Computed values

Fe(SO4)F in C2/c was studied in r2SCAN + SOC, where its orbital magnetic moment of iron with spins along the b axis equals 0.014 Bohr magnetons and its orbital moment per Fe atom for M ∥ [−0.58 0 1] equals 0.013 Bohr magnetons.
Within r2SCAN + SOC, GdOI in P4/nmm is found to have a local orbital moment on Gd for spin quantisation along the c axis of 0.019 Bohr magnetons and a Gd orbital moment for magnetization along the a axis of 0.016 Bohr magnetons.
tetragonal Fe2CuGa in I4/mmm was studied in r2SCAN + SOC, where its local orbital moment on Fe for spin quantisation along the c axis equals 0.046 Bohr magnetons, its local orbital moment on Ga for spin quantisation along the c axis equals 0.000 Bohr magnetons, its Fe orbital moment for magnetization along the a axis equals 0.054 Bohr magnetons and its Ga orbital moment for magnetization along the a axis equals -0.002 Bohr magnetons.
Zr6FeP2 in P-62m was studied in r2SCAN + SOC, where its orbital magnetic moment of iron with spins along the b axis equals 0.039 Bohr magnetons.
Within r2SCAN + SOC, MnNiRuZn in P4mm is found to have a local orbital moment on Ru for spin quantisation along the c axis of 0.087 Bohr magnetons, a Mn orbital moment for magnetization along the a axis of 0.020 Bohr magnetons and a Ru orbital moment for magnetization along the a axis of 0.054 Bohr magnetons.
La2Cr2C2N in C2/m was studied in r2SCAN + SOC, where its orbital moment per La atom for M ∥ [0.73 0 1] equals -0.002 Bohr magnetons, its orbital moment per Cr atom for M ∥ [0.73 0 1] equals -0.012 Bohr magnetons and its orbital magnetic moment of lanthanum with spins along the b axis equals 0.000 Bohr magnetons.
Within r2SCAN + SOC, Sr3MgRu2O9 in P-3m1 is found to have a local orbital moment on Ru for spin quantisation along the c axis of -0.017 Bohr magnetons and a Ru orbital moment for magnetization along the a axis of -0.016 Bohr magnetons.
tetragonal Fe2Pd9Cu in P4/mmm was studied in r2SCAN + SOC, where its local orbital moment on Fe for spin quantisation along the c axis equals 0.066 Bohr magnetons and its Fe orbital moment for magnetization along the a axis equals 0.063 Bohr magnetons.